First-principles data

monoclinic Pd2IrPtGe2Si2 in Pm / GGA-PBEsol / mean distance from Pd to its 10 nearest neighbours 2.693 Å / mean distance from Ir to its 10 nearest neighbours 2.668 Å
orthorhombic palladium platinum germanide (Pd4Pt2Ge3) in Amm2 / r²SCAN / mean distance from Pd to its 10 nearest neighbours 2.787 Å